Computed values

According to r2SCAN+rVV10, the neutral Fᵢ defect in PbFCl (No. 59) (-2% biaxial (100) strain, 24-atom supercell, elemental reference states) (remark: doubtful: it includes the strain energy of another functional's geometry) has an E_f of 0.19 eV.